DFT results

Q: What does r²SCAN give for C on Si's site next to interstitial Li in alpha-quartz SiO2 [P3221] (charge +1, C2 symmetry)?
A: The interatomic distance d_C–O from the defect C, averaged over 2 adjacent O atoms is 1.365 Å and the total spin moment m_spin is 0 μ_B.